Computed values

A C atom (in C6H6, which has no bond to the surface; bonded to H and 2 C; one of 6 alike) of reacted (benzene)(1,3-cyclohexadiene)ruthenium (split into C6H8Ru (on O and Ru) and C6H6 (with no bond to the surface)) on O-precovered Ru(0001) (0.25 ML, hcp sites, 2×2) (areal coverage of 0.99 per square nanometer) was studied in r2SCAN+rVV10 (remark: other products may be lower), where its C-H bond distance equals 1.08 Å, its C-C bond length (min) equals 1.39 Å, its max. C-C bond distance equals 1.40 Å and its z − z(top heavy atom of the adsorbate-free surface) equals 2.1 Å.
Within rev-vdW-DF2, subsurface interstitial F beneath the Mo/Si-terminated tetragonal MoSi$_2$(110) surface (weakest-bound of 5 F_ads per cell (9.3 nm⁻²) taken to its lowest-energy site with depth between 2.15 and 4.3 Å, the rest remaining F_ads) (remark: metastable, as a structure with a displaced host atom lies lower) is found to have a F vibrational frequency (lowest of three modes, frozen lattice) of 311 cm-1, a frequency ν of the second stiffest of the three localized F modes with the host held fixed of 398 cm-1 and a F vib. freq. (fixed host, max. of 3 modes) of 449 cm-1.
Within HSE06, an N vacancy with added F near the interface of Si3N4 on the polar faces of Al0.25Ga0.75N (1.4 Å into the Al0.25Ga0.75N from interface 1, the metal face, (0001), of Al0.25Ga0.75N against Si3N4) (remark: one site in one model) is found to have a total spin moment in charge state 0 of 0.00 μB, a nearest-neighbor distance of the F atom, to Ga, charge state 0 of 1.901 Å and a q$_{IAO}$(F), charge state 0 of -0.46 e.
Within r2SCAN-D4//ωB97X-D3(BJ), the gas-phase dissociative electron attachment e⁻ + CoCp(py) → Co(py)⁻ + Cp (py: pyridine) (remark: not checked against measurements; the double hybrid and the other functionals disagree; a ground state's spin is unsure) is found to have a thermochemical reaction threshold ΔE(0 K) of 2.91 eV.
Within r2SCAN, NiAl$_3$ (space group Pnma) (cementite-type, c < a < b, (010) plane sheared toward [100], other stresses relaxed) is found to have a strain along the plane normal under 21% shear of 1.7 %, a strain along the plane normal under 22.8% shear of 2.2 % and a strain along the plane normal under 24.5% shear of 3.0 %.
Within r2SCAN, an In atom (neighbours O at 2.04, 2.09, 2.17, 2.21 and 2.27 Å; nearest metal Ga at 3.09 Å) in a-In–Ga–Zn–O with cation ratio In:Ga:Zn = 2:3:1 (undefected host, quenched structure no. 6) (remark: not checked against measurements; a learned potential made the glass) is found to have an initial-state ΔBE(In 1s) vs. the In mean in the defect-free film of -0.01 eV.
Within ωB97M-V/SMD//B3LYP-D4, acid hydrolysis of the Si–N bond in the silicon nitride cluster model Si(OH)$_3$-NHSi(NH$_2$)$_3$ by H$_3$O⁺ in aqueous solution (3 additional explicit water molecules, 1 M etchant, associative mechanism) (remark: this method missed its lab check; ωB97M-V's Si-N barriers are far below those from measured etch rates) is found to have a gas-phase electronic contribution to the activation free energy at 25 °C of 46.6 kJ mol⁻¹, an implicit solvation term in ΔG‡ (25 °C) of 4.8 kJ mol⁻¹, a ΔZPE‡ at 25 °C of -1.1 kJ mol⁻¹, a thermal enthalpy component of the free energy barrier at 25 °C of -1.9 kJ mol⁻¹ and an entropy term (-TΔS) of the free energy barrier at 25 °C of 4.2 kJ mol⁻¹.
Within PBEsol on HSE06 geometries, the Sr$_{Al}$ defect in wurtzite AlN (charge +1, spin 1, about Cs symmetry, nucleus: N with 3 Al at 1.90 to 1.94 Å and 1 Sr at 2.30 Å, with the most spin, mean of 2 alike) is found to have a ¹⁴N Fermi contact hyperfine constant of 7.78 MHz, a ¹⁴N anisotropic hyperfine constant b (A∥ = a + 2b) of 13.0 MHz, a quadrupolar coupling constant C$_Q$ for nitrogen-14 of 3.23 MHz and an atomic spin population (Voronoi partitioning) of 0.563 electrons.
The Fe$_{Si}$ defect in 3C-SiC (space group F$\bar{4}$3m) (defect charge +2, spin moment 2 μ$_B$, concentration 1·10²⁰ cm⁻³, neglecting scattering by free electrons and holes) was studied in PBEsol (partly with r2SCAN force constants) + T-matrix and Boltzmann transport (remark: the same calculation in r2SCAN missed its lab check on dopants that give free carriers; the defect's scattering is probably a little low; leaves out scattering by the defect's spin or reorientation; may not be converged in the phonon mesh; from a small supercell, whose images affect the defect strongly), where its κ$_L$ (300 K, boundary MFP 20 nm) equals 28.7 W/(m·K), its κ$_L$ (300 K, boundary MFP 100 nm) equals 62.6 W/(m·K) and its κ$_L$ (300 K, boundary MFP 1000 nm) equals 118 W/(m·K).
gaseous SiF2I2 (name: difluorodiiodosilane) was studied in G0W0@ωB97X-D3(BJ)//ωB97X-D3(BJ) (remark: not checked against measurements), where its binding energy of the occupied level numbered 12 from the HOMO, degenerate sets counted once equals 21.8 eV, its binding energy of the occupied level numbered 13 from the HOMO, degenerate sets counted once equals 22.6 eV and its binding energy of the occupied level numbered 14 from the HOMO, degenerate sets counted once equals 38.0 eV.
Within r2SCAN on HSE06 geometries, Zr-site vanadium in m-ZrO$_2$ (charge 0, spin 1/2, about C1 symmetry, nucleus: Zr with 7 O at 2.07 to 2.28 Å, 3.31 Å from the atom with the most spin) (remark: not checked against measurements) is found to have a ⁹¹Zr quadrupole coupling constant C$_Q$ of -29.2 MHz.
Within PBEsol, a lone Ag ad-atom on Rh(100) (remark: the same calculation in r2SCAN+rVV10 missed its lab check on metal adatoms) is found to have an E$_{ad}$, free-atom reference (negative for exothermic adsorption) of -3.153 eV.
Within HSE06 on r2SCAN geometries, an O atom (bonded to 1 In, 1 Ga and 1 Zn; 3.24 Å from the defect) at interstitial H (charge -1; as a hydroxyl; nearest metals Zn at 2.5 Å, Ga at 2.5 Å, Ga at 2.6 Å, Zn at 2.9 Å and Ga at 3.1 Å) in a-In–Ga–Zn–O with cation ratio In:Ga:Zn = 1:2:1 (remark: such values missed their lab check; a learned potential made the glass; it may ionize in a larger cell; metals trap two of the electrons, and in HSE06 such forms are almost never as stable as charge +1; includes a lasting rearrangement of the glass) is found to have a ¹⁷O C_Q of 6.38 MHz.
A C atom (in a molecule with no bond to the surface; bonded to H, C and 2 Co) of intact adsorbed dicobalt hexacarbonyl tert-butylacetylene on β-Si$_3$N$_4$(0001) termination carrying 6.0 NH$_2$ + 6.0 NH per nm² (areal coverage of 0.67 per square nanometer) was studied in r2SCAN ΔSCF on r2SCAN+rVV10 geometries (remark: not checked against measurements; less sure, as electrons probably drifted into a level that the hole pulls down), where its core-level C 1s binding-energy shift (relative to C bonded to H, C and 2 Co in gaseous CCTBA) equals -1.14 eV and its final-state (screening) part of the C 1s shift (relative to C bonded to H, C and 2 Co in gaseous CCTBA) equals -0.80 eV.
A Ga atom (in C2H6Ga; bonded to 2 C, and to Si of the surface) of reacted GaMe3 (split into C2H6Ga (on Si) and CH3 (on Si)) on adsorbate-free Si(111) (2×2) surface with adatoms and rest atoms (areal coverage of 0.65 per square nanometer) was studied in r2SCAN ΔSCF on r2SCAN+rVV10 geometries (remark: not checked against measurements; the real surface's full reconstruction is left out; other products may be lower), where its Ga 2p3/2 core-level shift (CLS) from gallium coordinated to 3 C in an isolated GaMe3 molecule equals -1.12 eV, its initial-state part of the Ga 2p3/2 shift relative to Ga bonded to 3 C in gaseous GaMe3 equals 1.16 eV and its gallium 2p3/2 core-level shift, final-state component, relative to Ga bonded to 3 C in gaseous trimethylgallium (TMGa) equals -2.28 eV.
Within r2SCAN, a Zn atom (bonded to 4 O at 1.87 to 2.03 Å) in a-Ga-Zn-O (cation ratio Ga:Zn = 1:2) (undefected host, quenched structure no. 3) (remark: such values missed their lab check; a learned potential made the glass; the sign means little, as η is near 1) is found to have a C_Q (e²qQ/h) of ⁶⁷Zn of -15.7 MHz and an electric field gradient asymmetry parameter of 0.98.
Within HSE06, the (Ga$_{Al}$–Si$_{Al}$) defect complex in α-Al$_2$O$_3$ (space group R$\bar{3}$c) (charge 0, spin 1/2, about C3 symmetry, nucleus: Ga with 3 O at 1.96 Å, part of the defect and with the most spin) (remark: this charge is never the stable one) is found to have a ⁶⁹Ga quadrupole coupling constant of 34.2 MHz, an asymmetry parameter η of 0.00, an atomic spin population (Voronoi partitioning) of 0.446 electrons, a s-orbital spin population in the atom's PAW sphere of 0.422 electrons, a p contribution to the site's PAW-sphere spin magnetisation of 0.006 electrons and a d-projected spin magnetization within the atom's PAW sphere of 0.005 electrons.
Within HSE06, the Pd$_{Ga}$ defect in monoclinic Ga$_2$O$_3$ (charge -1, spin 1, on the Ga site with 6 O at a mean 2.00 Å, about Cs symmetry, nucleus: O with 2 Ga at 1.80 to 1.89 Å and 1 Pd at 2.16 Å, 2.16 Å from the atom with the most spin, mean of 2 alike) is found to have a ¹⁷O isotropic hyperfine coupling constant of -35.8 MHz, a uniaxial hyperfine constant b of the oxygen-17 nucleus (A∥ = a + 2b) of -8.97 MHz, a ¹⁷O C$_Q$ of 4.47 MHz, an asymmetry parameter η of 0.87, an atomic spin population (Voronoi partitioning) of 0.101 electrons and a s-orbital spin population in the atom's PAW sphere of 0.009 electrons.
Within BEEF-vdW on rev-vdW-DF2 geometries, an ordered monolayer of C6H6O (R-OH → RO* + H*, R = phenyl, H* on a surface anion) on pristine (101) face of TiO$_2$ in the anatase structure (surface density 3.45 molecules per nm², 2 in each cell) (remark: this kind of calculation missed its lab check; such changes were mostly too negative) is found to have a change in work function after coating, taken as the vacuum-level step with band bending neglected of -1.08 eV.
Within r2SCAN+rVV10, a loss peak (mostly the antisymmetric C-H stretch of CH2 bonded to two C) in the infrared difference spectrum (after less before, reacting groups only, field normal to the surface, 20 cm-1 line width) of the step O-H* + O-Si(nPr)Cl2* → (O)2Si(nPr)Cl* + HCl (earlier: Si(nPr)Cl3 binds at O-H and loses Cl as HCl) on a-SiO$_2$ terminated by OH at an areal density of 4.1 nm⁻² (computational cell 1.5 nm² in area) (remark: not checked against measurements; one small patch, and a learned potential made the glass; the product may have lower forms) is found to have an equivalent single-line IR intensity of the bleach (peak-height basis, per cell) of 4.9 km/mol.
the reaction HCOOH* → COOH* + H* on Mo(110) precovered with 1.8 CH2CHCHCH2 per nm² (1.12 nm² cell) was studied in RPBE//rev-vdW-DF2 (remark: not checked against measurements; the layer has a lower arrangement that the search missed), where its ΔE of reaction with adsorbates at infinite separation equals -0.67 eV.
An O atom (bonded to 2 Ga and 1 Zn; 2.87 Å from the defect) at interstitial H (charge +1; as a hydroxyl; nearest metals Ga at 2.4 Å, Zn at 2.4 Å, Ga at 3.0 Å, Zn at 3.1 Å and Zn at 3.5 Å) in a-Ga-Zn-O (cation ratio Ga:Zn = 1:1) was studied in r2SCAN (remark: such values missed their lab check; a learned potential made the glass), where its ¹⁷O C_Q equals 5.26 MHz and its electric field gradient asymmetry parameter equals 0.64.
The removal of one surface atom as HfF4(g) on restructured pre-fluorinated monoclinic HfO$_2$($\bar{1}$11) carrying F, following adsorption of 0.8 HF molecules per nm² (periodic surface cell, 1.31 nm² in area) was studied in HSE06//r2SCAN+rVV10 (remark: not checked against measurements; a rebuilt layer, which a real surface needn't reach; an upper bound), where its removal energy at the easiest site found, with any ligands taken from the surface equals 1.85 eV.
Zr on Ta's site in amorphous Ni50Ta50 (mean over sites) was studied in r2SCAN (remark: not checked against measurements; a learned potential made the glass; only 2 sites gave a value), where its substitutional formation energy referenced to bulk Zr and bulk Ta equals 0.22 eV.